According to DFT-PBE, a neutral vacancy on the Ga sublattice (V_{Ga}) (site 2 of 2) in monoclinic GaAlP2 (#8) (periodic cell with 32 atoms) has an average outward displacement of the defect's nearest neighbors of 0.002 angstrom and a displacement d_max of the most displaced host atom of 0.083 angstrom.

According to r2SCAN+D3(BJ), a neutral Te antisite on the Mo site (Te_{Mo}) in trigonal WMoS3Te (#156) (periodic cell with 24 atoms) has an average outward displacement of the defect's nearest neighbors of 0.215 angstrom and a displacement d_max of the most displaced host atom of 0.285 angstrom.

According to DFT-r2SCAN, a neutral vacancy on the C sublattice (V_{C}) in rhombohedral Hf2Zr2CN3 (#166) (periodic cell with 32 atoms) has an average outward displacement of the defect's nearest neighbors of 0.064 angstrom and a displacement d_max of the most displaced host atom of 0.064 angstrom.

At the DFT-PBEsol level, a neutral Al antisite on the In site (Al_{In}) in rhombohedral InAl3O6 (#146) (periodic cell with 40 atoms) shows an average outward displacement of the defect's nearest neighbors of -0.158 angstrom and a displacement d_max of the most displaced host atom of 0.221 angstrom.

According to rev-vdW-DF2, a neutral Se antisite on the S site (Se_{S}) in hexagonal WSSe (#187) (periodic cell with 24 atoms) has an average outward displacement of the defect's nearest neighbors of 0.026 angstrom and a displacement d_max of the most displaced host atom of 0.027 angstrom.

According to DFT-PBEsol, a neutral C vacancy (site 2 of 5) in TaSi4C5 (R3m) (40-atom cell) has an average outward displacement of the defect's nearest neighbors of -0.149 angstrom and a displacement d_max of the most displaced host atom of 0.186 angstrom.

At the DFT-PBEsol level, a neutral W antisite on the Si site (W_{Si}) in hexagonal WSiC2 (#186) (periodic cell with 32 atoms) shows an average outward displacement of the defect's nearest neighbors of 0.076 angstrom and a displacement d_max of the most displaced host atom of 0.142 angstrom.

According to DFT (LDA), a neutral Ge vacancy in HfGeO4 (Cmmm) (24-atom cell) has an average outward displacement of the defect's nearest neighbors of 0.262 angstrom and a displacement d_max of the most displaced host atom of 0.606 angstrom.

According to DFT-PBEsol, a neutral vacancy on the Sn sublattice (V_{Sn}) in monoclinic La2Pd2ZnSn (#7) (periodic cell with 24 atoms) has an average outward displacement of the defect's nearest neighbors of -0.309 angstrom and a displacement d_max of the most displaced host atom of 0.653 angstrom.

According to DFT-PBE, a neutral vacancy on the Ga sublattice (V_{Ga}) (site 1 of 2) in monoclinic CaGa4O7 (#15) (periodic cell with 24 atoms) has an average outward displacement of the defect's nearest neighbors of 0.135 angstrom and a displacement d_max of the most displaced host atom of 0.604 angstrom.

At the DFT (LDA) level, a neutral Si antisite on the C site (Si_{C}) in trigonal Si3CGe2 (#156) (periodic cell with 24 atoms) shows an average outward displacement of the defect's nearest neighbors of 0.345 angstrom and a displacement d_max of the most displaced host atom of 0.345 angstrom.

According to DFT-PBEsol, a neutral vacancy on the Ti sublattice (V_{Ti}) in orthorhombic ZrTiO4 (#30) (periodic cell with 24 atoms) has an average outward displacement of the defect's nearest neighbors of 0.324 angstrom and a displacement d_max of the most displaced host atom of 0.600 angstrom.

According to DFT-PBEsol, a neutral vacancy on the Hg sublattice (V_{Hg}) (site 2 of 2) in rhombohedral CdHgTe2 (#160) (periodic cell with 32 atoms) has an average outward displacement of the defect's nearest neighbors of -0.265 angstrom and a displacement d_max of the most displaced host atom of 0.338 angstrom.

According to DFT-PBEsol, a neutral Ge antisite on the Cd site (Ge_{Cd}) in cubic Cr6CdGe (#200) (periodic cell with 32 atoms) has an average outward displacement of the defect's nearest neighbors of -0.069 angstrom and a displacement d_max of the most displaced host atom of 0.069 angstrom.

According to DFT-r2SCAN, a neutral vacancy on the Ca sublattice (V_{Ca}) in monoclinic CaCH2O3Cl (#12) (periodic cell with 32 atoms) has an average outward displacement of the defect's nearest neighbors of 0.066 angstrom and a displacement d_max of the most displaced host atom of 0.911 angstrom.

According to DFT-r2SCAN, a neutral vacancy on the Hf sublattice (V_{Hf}) in C14 HfAl2 (#194) (periodic cell with 36 atoms) has an average outward displacement of the defect's nearest neighbors of 0.013 angstrom and a displacement d_max of the most displaced host atom of 0.073 angstrom.

At the DFT-PBE level, a neutral N vacancy (next to 3 Hf and 3 Nb) in Hf2Zr2NbN5 (R3m) (40-atom cell) shows an average outward displacement of the defect's nearest neighbors of 0.003 angstrom and a displacement d_max of the most displaced host atom of 0.039 angstrom.

According to DFT-PBEsol, a neutral vacancy on the Li sublattice (V_{Li}) (site 2 of 2) in rhombohedral Li2TaNbO6 (#146) (periodic cell with 40 atoms) has an average outward displacement of the defect's nearest neighbors of 0.084 angstrom and a displacement d_max of the most displaced host atom of 0.143 angstrom.

At the DFT-PBE level, a neutral Ag antisite on the Sn site (Ag_{Sn}) in rhombohedral AgSnSe2 (#166) (periodic cell with 28 atoms) shows an average outward displacement of the defect's nearest neighbors of -0.004 angstrom and a displacement d_max of the most displaced host atom of 0.058 angstrom.

At the DFT-PBEsol level, a neutral vacancy on the O sublattice (V_{O}) in scheelite-type CaSeO4 (periodic cell with 24 atoms) shows an average outward displacement of the defect's nearest neighbors of -0.111 angstrom and a displacement d_max of the most displaced host atom of 0.212 angstrom.

At the DFT-r2SCAN level, a neutral Ge vacancy in GeSi3 (P3m1) (36-atom cell) shows an average outward displacement of the defect's nearest neighbors of -0.159 angstrom and a displacement d_max of the most displaced host atom of 0.218 angstrom.

According to PBE+D3(BJ), a neutral vacancy on the Se sublattice (V_{Se}) (site 3 of 3) in monoclinic Se5S (#5) (periodic cell with 36 atoms) has an average outward displacement of the defect's nearest neighbors of -0.148 angstrom and a displacement d_max of the most displaced host atom of 0.153 angstrom.

According to DFT-r2SCAN, a neutral vacancy on the Si sublattice (V_{Si}) in monoclinic YScSi2O7 (#5) (periodic cell with 33 atoms) (remark: doubtful: the run may have ended in a false, metastable or unconverged electronic or spin state) has an average outward displacement of the defect's nearest neighbors of 0.029 angstrom and a displacement d_max of the most displaced host atom of 0.678 angstrom.

At the DFT-PBE level, a neutral vacancy on the Sn sublattice (V_{Sn}) in cubic PbSn (#216) (periodic cell with 32 atoms) shows an average outward displacement of the defect's nearest neighbors of -0.615 angstrom and a displacement d_max of the most displaced host atom of 0.615 angstrom.

At the DFT-PBEsol level, a neutral vacancy on the Al sublattice (V_{Al}) (site 2 of 3) in rhombohedral LuAl3O6 (#146) (periodic cell with 40 atoms) shows an average outward displacement of the defect's nearest neighbors of 0.162 angstrom and a displacement d_max of the most displaced host atom of 0.461 angstrom.

At the DFT-PBEsol level, a neutral As-on-Al antisite (next to 4 As) in Al3PAs2 (I-4m2) (54-atom cell) shows an average outward displacement of the defect's nearest neighbors of 0.120 angstrom and a displacement d_max of the most displaced host atom of 0.121 angstrom.

According to DFT-PBEsol, a neutral Ge vacancy in WGeSi (P4/nmm) (24-atom cell) has an average outward displacement of the defect's nearest neighbors of -0.055 angstrom and a displacement d_max of the most displaced host atom of 0.178 angstrom.

At the r2SCAN+D3(BJ) level, a neutral Sb vacancy (site 2 of 2) in Sb6Se2Te7 (C2/m) (30-atom cell) shows an average outward displacement of the defect's nearest neighbors of 0.063 angstrom and a displacement d_max of the most displaced host atom of 0.345 angstrom.

According to DFT-PBE, a neutral Mg vacancy in MgCu2O4 (C2/c) (28-atom cell) has an average outward displacement of the defect's nearest neighbors of 0.148 angstrom and a displacement d_max of the most displaced host atom of 0.213 angstrom.

At the DFT-r2SCAN level, a neutral Ni vacancy in Pt2Mo-type VNi2 (Immm) (27-atom cell) shows an average outward displacement of the defect's nearest neighbors of -0.022 angstrom and a displacement d_max of the most displaced host atom of 0.059 angstrom.

According to DFT-PBEsol, a neutral Mo-on-As antisite (next to 2 Hf and 4 Mo) in HfMoAs2 (Imm2) (36-atom cell) has an average outward displacement of the defect's nearest neighbors of 0.027 angstrom and a displacement d_max of the most displaced host atom of 0.211 angstrom.

At the DFT-PBEsol level, a neutral vacancy on the Ga sublattice (V_{Ga}) in rhombohedral ScIn2GaO6 (#146) (periodic cell with 40 atoms) shows an average outward displacement of the defect's nearest neighbors of 0.213 angstrom and a displacement d_max of the most displaced host atom of 0.261 angstrom.